{"compound": "Ru6Mn2NbTa3", "space_group": "I4mm, #107", "method": "AM05", "calculated band gap [eV]": 0.00}
{"compound": "Al3Ag5", "space_group": "R3m, #160", "method": "GGA-PBEsol", "volume [Å³/atom]": 16.3}
{"compound": "MnFrBr3", "space_group": "P63/mmc, #194", "method": "r²SCAN", "remark": "not the ground state", "largest spin moment on one atom [μB]": 4.602}
{"compound": "Ag2V3", "space_group": "Fmmm, #69", "method": "HSE", "calculated band gap [eV]": 0.00}